Calculated properties

1. tetragonal GaMnV [I4mm], -0.75% uniaxial strain along [001]: PBEsol density of states within about 0.2 eV of the Fermi level 1.049 states/eV per atom, mean Fermi velocity 2.092 10⁵ m/s, energy relative to the unstrained cell 0.447 meV/atom, uniaxial stress, positive in tension -1.508 GPa
2. CuIn2SnBi [P3m1]: HISS density of states within about 0.2 eV of the Fermi level 0.405 states/eV per atom
3. cubic CdZr3C [Pm-3m], on the lattice of Zr3InC: HSE03 density of states within about 0.2 eV of the Fermi level 0.449 states/eV per atom
4. hexagonal SnAuBa [P6_3/mmc], +1.5% biaxial strain in the (11-20) plane, other dimensions held: TASK density of states within about 0.2 eV of the Fermi level 0.902 states/eV per atom
5. trigonal Al2BaH2 [P-3m1], on the lattice of BaGa2H2: PBEsol+D3(BJ) density of states within about 0.2 eV of the Fermi level 0.073 states/eV per atom
6. ReRh2 [Cmcm], at 7.5 GPa: vdW-DF-cx density of states within about 0.2 eV of the Fermi level 0.623 states/eV per atom
7. tetragonal Cu6ZrSc [P4/mmm]: PBEsol density of states within about 0.2 eV of the Fermi level 0.883 states/eV per atom
8. trigonal TaNbSi2C4 [P3m1], -1.6% uniaxial strain along [11-20]: HSE06 density of states within about 0.2 eV of the Fermi level 0.274 states/eV per atom, energy relative to the unstrained cell 3.379 meV/atom, uniaxial stress, positive in tension -5.689 GPa
9. tetragonal CuRh2 [I4/mmm]: SCAN density of states within about 0.2 eV of the Fermi level 1.275 states/eV per atom, mean Fermi velocity 3.384 10⁵ m/s
10. trigonal La3N2S [P-3m1]: WC density of states within about 0.2 eV of the Fermi level 0.248 states/eV per atom
11. orthorhombic CuRuLa4 [Cmmm]: r2SCAN density of states within about 0.2 eV of the Fermi level 1.153 states/eV per atom, Drude plasma energy (mean over directions) 2.763 eV, resistivity times mean free path, ρλ (mean over directions) 18.47 10⁻¹⁶ Ω m²
12. tetragonal Ti2TaHfN4 [I4/mmm], on the lattice of HfZrTi2N4: N12 density of states within about 0.2 eV of the Fermi level 0.463 states/eV per atom